When the etch step (*O)2TiF2 + HF(g) + H2O(g) → (*O)TiF3 + *OH + H2O(g) (HF breaking the Ti-O back bond, with H2O as the proton's relay; once the site has reacted with 1 HF; Ti in place of the reacting Si atom; the site also has a dative bond to *OH) on SiO2(101) surface in the α-cristobalite phase with a silanol number of 4.9 OH/nm² (single silanols) (1.63 nm² supercell) is calculated with HSE06-D3(BJ)//r2SCAN+rVV10 (remark: r2SCAN+rVV10 missed its lab check on barriers), the activation barrier (from the adsorbed state) is 0.65 eV, the transition-state energy (relative to the separated reactants) is -0.61 eV, the reverse barrier (from the adsorbed products) is 0.20 eV and the overall barrier (largest rise from any state to a later one, desorption included) is 0.91 eV.
We ran HSE06 on r2SCAN geometries on a Ga atom (bonded to 5 O at 1.89 to 2.04 Å) in amorphous InGaZnO4 (a-InGaZnO4) (quenched structure 6, no defects) (remark: such values missed their lab check; a learned potential made the glass) and found that its quadrupole coupling C_Q of ⁷¹Ga is 11.5 MHz.
We ran PBEsol on NiSc2 [No. 227] (relaxed using the r2SCAN functional) and found that its ballistic conductance per area (across the (001) plane) is 0.104 ×10¹⁵ S/m², its ballistic conductance per area (across the (110) plane) is 0.108 ×10¹⁵ S/m² and its ballistic conductance per area (across the (111) plane) is 0.109 ×10¹⁵ S/m².
When atomic N adlayer on Rh(211) (1.07 nm² surface supercell) is calculated with optB88-vdW//rev-vdW-DF2 (remark: the surface itself rearranges; lies above a mixture of thinner and denser layers in rev-vdW-DF2), the mean formation energy per adsorbate (11.2 per nm², against N2(g)) is 0.21 eV.
When the band of the Si-B stretch of BH3 bonded to Si (mixed with the motion of the slab's own bonds; one mode per cell) at the reacting site after the step B2H6(g) → BH3* + BH3(g) (at an adatom and the nearest rest atom (bare Si and bare Si)) on clean Si(111)-2×2 with adatoms (1.5 nm² supercell) is calculated with r2SCAN+rVV10 (remark: the product may have lower forms), the harmonic wavenumber is 542 cm-1 and the harmonic wavenumber with D in place of H is 509 cm-1.
We ran r²SCAN on a Zn atom (bonded to 5 O; to 4 O without the defect; 3.80 Å from the defect) at an O vacancy holding one H (charge -1; as H on metal; the missing O was bonded to 2 In and 2 Zn; nearest metals In at 1.6 Å, In at 1.9 Å, In at 2.5 Å, Zn at 2.5 Å and Zn at 2.8 Å) in non-crystalline In–Ga–Zn oxide with [In]:[Ga]:[Zn] = 5:1:6 (remark: not checked against measurements; a learned potential made the glass; it may ionize in a larger cell; metals trap two of the electrons, and in HSE06 such forms are almost never as stable as charge +1; includes a lasting rearrangement of the glass; without the cell's charged background, about 0.2 eV higher per unit of positive charge; with the core hole its sign may differ) and found that its initial-state Zn 1s binding-energy shift (relative to its element's mean in the defect-free film) is -0.21 eV and its initial-state Zn 1s binding-energy shift (relative to the same atom without the defect) is -0.13 eV.
We ran PBE0-D3(BJ) on gaseous AsCl2(NCO) and found that its dipole moment is 1.93 D, its HOMO energy is -8.87 eV, its calculated HOMO-LUMO gap is 6.99 eV, its zero-point energy is 42.3 kJ/mol, its standard entropy at 298 K is 372 J/(mol K) and its harmonic wavenumber of the strongest infrared band is 2335 cm-1.
We ran r²SCAN on an O atom (bonded to 2 In and 2 Zn; 3.70 Å from the defect) at an O vacancy (charge 0; the missing O was bonded to 3 In; nearest metals In at 1.8 Å, In at 1.9 Å, In at 2.7 Å, Zn at 3.0 Å and Zn at 3.3 Å) in amorphous InZnO_x (In/Zn = 1/1) (remark: not checked against measurements; a learned potential made the glass; with the core hole its sign may differ) and found that its initial-state O 1s binding-energy shift (relative to its element's mean in the defect-free film) is 0.22 eV and its initial-state O 1s binding-energy shift (relative to the same atom without the defect) is -0.08 eV.
We ran r2SCAN+rVV10 on a free-standing (011) film of 8 cation layers cut from polar orthorhombic (Pca21) HfO2 (polar axis c, with 1 × (NH2⁻ added on the positive face and H⁺ added on the negative face) per 37 Å² cell) (remark: not checked against measurements) and found that its spacing between cation layers 1 and 2 (counted from the polarization's positive face) is 1.375 Å, its spacing between cation layers 2 and 3 (counted from the polarization's positive face) is 1.973 Å, its spacing between cation layers 3 and 4 (counted from the polarization's positive face) is 1.720 Å, its spacing between cation layers 4 and 5 (counted from the polarization's positive face) is 1.821 Å, its spacing between cation layers 5 and 6 (counted from the polarization's positive face) is 1.737 Å and its spacing between cation layers 6 and 7 (counted from the polarization's positive face) is 1.861 Å.
When the reaction Al(CH3)(Cp)* → Al(CH3)* + (Cp)* on Al-terminated Al3Ta(110) is calculated with optB88-vdW//rev-vdW-DF2 (remark: the same calculation in rev-vdW-DF2 missed its lab check; the saddle has no imaginary mode on a rigid slab), the activation barrier from the adsorbed reactant is 0.29 eV.
When the reaction P (second layer) + Ge (top layer) → P (top layer) + Ge (second layer) (direct exchange between the top two layers; the two bonded atoms swap places directly, with no adatom or vacancy to help) on clean Si(001)-(2×1) capped with a single atomic layer of Ge (surface cell area 2.36 nm²) is calculated with rev-vdW-DF2//r2SCAN+rVV10 (remark: not checked against measurements), the activation barrier is 1.67 eV and the reverse barrier is 1.68 eV.
We ran BEEF-vdW on rev-vdW-DF2 geometries on an ordered monolayer of the amine C18H39N (R-NH2 → RNH2*, R = octadecyl) on bare Cu(100) (4.51 molecules per nm², 2 per cell) (remark: not checked against measurements) and found that its reaction energy per molecule (from the uncoated surface and the gas, negative if favourable) is -1.49 eV and its work function of the uncoated surface is 4.73 eV.
When scission of surface-bound O2 to 2 surface-bound O atoms on the Al/Sc termination of Al3Sc(111) is calculated with rev-vdW-DF2 (remark: this method missed its lab check; it probably has a faster way to split), the activation barrier from the adsorbed reactant is 0.00 eV and the energy of the transition state relative to the gas-phase reactant is -3.69 eV.
We ran r2SCAN + T-matrix and Boltzmann transport on F incorporated on the O sublattice in rutile GeO2 [No. 136] (q = +1, w/o free-carrier scattering, directional avg.) (remark: this method missed its lab check on dopants that give free carriers; the defect's scattering is probably a little low) and found that its threshold defect concentration (lowering the lattice thermal conductivity at 300 K by 10%) is 1.1e+20 cm⁻³.
We ran LAK on r2SCAN geometries on a Zn atom (bonded to 4 O; to 5 O without the defect; 3.98 Å from the defect) at an O vacancy (charge +2; the missing O was bonded to 1 In, 1 Ga and 1 Zn; nearest metals Zn at 2.0 Å, Ga at 2.5 Å, In at 2.5 Å, Zn at 3.2 Å and Ga at 3.6 Å) in non-crystalline In–Ga–Zn oxide with [In]:[Ga]:[Zn] = 4:2:3 (remark: such values missed their lab check; a learned potential made the glass) and found that its quadrupole coupling C_Q of ⁶⁷Zn is 31.7 MHz.
We ran LDA on rescaled PBEsol geometries on the loosely packed step along the [1-100] direction on the (0001) facet of Ru [No. 194] (stepped (1 1 -2 14) face without reconstruction, monolayer steps, 9.4 Å terrace width, two alternating step edges averaged) (remark: such dipoles came out smaller than the few measured ones) and found that its step dipole moment per period (positive if it lowers the work function) is 0.384 D.
We ran r2SCAN+rVV10 on a supported Au_3 cluster on bare MgO(100) (not reacted with the substrate) (remark: this method missed its lab check; the program warned about an electronic state; the flat form isn't level) and found that its energy of the heaped or upright form less the flat-lying form is -0.27 eV.
When gaseous ZrO (name: zirconium monoxide) is calculated with ωB97M-V//ωB97X-D3(BJ) (remark: a ground state's spin is unsure; spin-contaminated), the electronic energy of the triplet relative to the singlet is 0.13 eV.
We ran r2SCAN+rVV10 on Mo(CO)6 adsorbed on a full inhibitor layer of acetylacetone (enol) (bound by Hacac → C5H7O2* + ½ H2; 2.7 per nm²), less one molecule per cell, on bare tungsten(110) (1.48 nm² surface unit cell) (remark: not checked against measurements; the adsorbed molecule has taken so much charge that it has all but reacted) and found that its molecular adsorption energy (negative if bound) is -5.46 eV.
We ran ωB97X-D3(BJ) on gaseous CH2CN (name: cyanomethyl radical) and found that its Hirshfeld charge on the CH2 group is 0.15 e, its Hirshfeld charge on the C atom that bears no H is 0.06 e, its Hirshfeld charge on the N atom is -0.21 e, its Hirshfeld spin population on the CH2 group is 0.69, its Hirshfeld spin population on the C atom that bears no H is -0.01 and its Hirshfeld spin population on the N atom is 0.32.
We ran HSE06 on Ta on Ge's site in diamond-cubic Ge [Fd-3m] (in its lowest form at each charge) and found that its transition level above the valence band top at a hydrostatic volume change of -1.5% (0/-1) is 0.329 eV, its transition level above the valence band top at a hydrostatic volume change of +1.5% (0/-1) is 0.318 eV, its transition level above the valence band top at -2% biaxial strain in the (001) plane in the most favourable orientation (0/-1) is 0.293 eV, its transition level above the valence band top at +2% biaxial strain in the (001) plane in the most favourable orientation (0/-1) is 0.180 eV, its transition level above the valence band top at -1% strain under uniaxial stress along [110] in the most favourable orientation (0/-1) is 0.274 eV and its transition level above the valence band top at +1% strain under uniaxial stress along [110] in the most favourable orientation (0/-1) is 0.287 eV.
We ran ωB97M-V/SMD//B3LYP-D4 on the aqueous oxidation of the Si-As bond of Si(OH)3-AsH2 (a cluster model of arsenic-doped silicon) by peracetic acid (stepwise oxidative pathway, 1 M etchant, 3 added explicit waters) (remark: this method missed its lab check) and found that its Gibbs energy of the reactant complex relative to the separated reactants (25 °C) is 20.2 kJ/mol, its Gibbs energy of the first transition state relative to the separated reactants (As-O forms and O-O breaks, 25 °C) is 88.1 kJ/mol, its Gibbs energy of the first intermediate relative to the separated reactants (with the bond whole after the oxidant has split, 25 °C) is -247.4 kJ/mol, its Gibbs energy of the second transition state relative to the separated reactants (Si-O forms, 25 °C) is -233.1 kJ/mol, its Gibbs energy of the second intermediate relative to the separated reactants (adduct after the oxidant has split, 25 °C) is -246.8 kJ/mol and its Gibbs energy of the third transition state relative to the separated reactants (Si-As breaks, 25 °C) is -245.3 kJ/mol.
We ran r2SCAN+rVV10//rev-vdW-DF2 on atomic Cl adsorbed on Si/Ti-terminated Ti5Si3(0001) (remark: the same calculation in rev-vdW-DF2 missed its lab check on binding energies; run without spin, with rev-vdW-DF2's change with spin added; the program warned about an electronic state) and found that its harmonic free energy of adsorption at 10 Pa (200 °C) is -4.19 eV, its harmonic free energy of adsorption at 10 Pa (300 °C) is -3.97 eV and its harmonic free energy of adsorption at 10 Pa (400 °C) is -3.76 eV.
When Si-O bond breaking by F⁻(aq) in SiO2 modeled as a SiF3-OSi(OSiH3)3 cluster (plus 3 explicit H2O, etchant conc. 1 M, proceeding associatively) is calculated with ωB97M-V/SMD//B3LYP-D4 (remark: this method missed its lab check; no saddle was found, so a constrained structure stands in for it), the Gibbs energy of the first transition state relative to the separated reactants (Si-F forms, 25 °C) is 28.9 kJ/mol.
We ran PBEsol on r2SCAN geometries on vacancy-mediated migration of Cu in Al3Ti [No. 139] (substitutional on the Al site, paired with V_Al) (remark: the same calculation in r2SCAN missed its lab check) and found that its activation energy of diffusion at a fixed vacancy concentration is 1.10 eV.
When a vacancy of C next to a vacancy of Si in 4H-SiC [P63mc] (4H polytype, charge -1, spin 1/2, on the quasi-cubic site of C and the quasi-cubic site of Si, about Cs symmetry, nucleus: Si with 4 C at 1.82 to 1.90 Å, 1.82 Å from the atom with the most spin, mean of 2 alike) is calculated with DD-PBE0 on HSE06 geometries, the net spin on the atom (in its Voronoi cell) is 0.008 electrons.
We ran ωB97M-V//ωB97X-D3(BJ) on the gas-phase dissociative electron attachment e⁻ + CrMe → Cr⁻ + CH3 (remark: not checked against measurements) and found that its thermochemical threshold energy at 0 K is 1.41 eV.
When Ge on Mo's site in 2H-MoS2 [P63/mmc] (in the growth that favours it most, with chemical potentials relative to the elements of 0 eV for Ge and -1.78 eV for Mo) is calculated with r2SCAN+rVV10 with HSE06 band edges (remark: not checked against measurements), the formation energy with Fermi level at valence band top (charge +1) is 3.91 eV, the formation energy with Fermi level at valence band top (charge 0) is 3.59 eV, the formation energy with Fermi level at valence band top (charge -1) is 3.95 eV, the formation energy with Fermi level at valence band top (charge -2) is 4.81 eV and the formation energy with Fermi level in mid gap is 3.21 eV.
We ran r2SCAN+rVV10 on the reaction MoCl5 → MoCl5* (between the inhibitors) at a full inhibitor layer of butanal (bound by butanal → C4H7O* + ½ H2; 5.9 per nm²) on bare Mo(110) (1.54 nm² cell) (remark: not checked against measurements; the adsorbed precursor is ionized, so this holds only at about one per cell; the inhibitors move aside, over an unknown barrier; the top may be a constrained point on the way into the layer) and found that its activation barrier (from the adsorbed state) is 1.05 eV.
When the reaction Ir(acac)(CO)2* → Ir(CH3C(O)CC(CH3)O)(CO)2* + H* on Ir(111) precovered with 2.5 acac per nm² (1.61 nm² cell, acac: acetylacetonate) is calculated with harmonic transition-state theory on RPBE//rev-vdW-DF2 (remark: may be too fast, as any rise to the separated fragments isn't counted), the log10 of the reaction probability per collision from the gas (300 °C, if the layer doesn't block it) is -39.9.
We ran r²SCAN on an H atom (of a hydroxyl; nearest O at 0.971 and 2.37 Å; its O has Ga at 1.94 Å (which has 5 O), Ga at 2.00 Å (5 O)) at an O vacancy holding two H (charge +2; as one H on metal and a hydroxyl; the missing O was bonded to 1 In, 1 Ga and 2 Zn; nearest metals Ga at 1.7 Å, Zn at 2.1 Å, Zn at 2.3 Å, In at 2.8 Å and Ga at 3.5 Å) in amorphous In-Ga-Zn oxide (In:Ga:Zn = 1:3:2) (remark: such values missed their lab check, which had only other elements; a learned potential made the glass) and found that its quadrupole coupling C_Q of ²H is 0.285 MHz and its field-gradient asymmetry η is 0.10.
We ran r2SCAN with HSE06 band edges on a P interstitial defect in O3W [No. 14] (remark: a lower state may be missing; a charge may not be stable; an unsure finite-size correction; the host's gap is unsure) and found that its transition level above valence band (+5/+3) is 2.53 eV and its transition level below conduction band (+5/+3) is 0.57 eV.